With RPBE, we obtain for monoclinic FeCuNi<sub>2</sub> (space group P2/m) a calculated electronic band gap of 0.00 eV.
Calculations on monoclinic Al<sub>3</sub>PAsSb (space group Cm) with GW (G0W0@PBEsol) yield a calculated electronic band gap of 1.47 eV.
With DFT (PBE), we obtain for monoclinic Mg<sub>2</sub>SnGeO<sub>6</sub> (space group Cm) (1 + 1 superlattice) a calculated electronic band gap of 0.47 eV.
Calculations on monoclinic Mg<sub>2</sub>CdZnSe<sub>2</sub>S<sub>2</sub> (space group C2/m) (2 + 2 superlattice) with hybrid DFT (HSE06) yield a calculated electronic band gap of 1.49 eV.
Calculations on TiZrGe (space group Cmcm) with DFT (r2SCAN) yield a calculated electronic band gap of 0.00 eV.
Calculations on rhombohedral LaY<sub>2</sub>AlO<sub>6</sub> (space group R3) with DFT (PBE) yield a calculated electronic band gap of 4.13 eV.
In experiments on CuScO2 (phase not stated), the optical gap is 3.3 eV. With DFT-LDA, we obtain for hexagonal delafossite CuScO<sub>2</sub> a calculated electronic band gap of 2.31 eV.
In the lab, Si0.5Ge0.5 (alloy, amorphous) shows an optical gap of 1.43 eV (film, hydrogenated a-Si,Ge:H, about 50 at.% Ge, magnetron sputtered, Tauc plot). With SCAN, we obtain for SiGe (space group Pbcm) (2 + 2 superlattice) a calculated electronic band gap of 0.52 eV.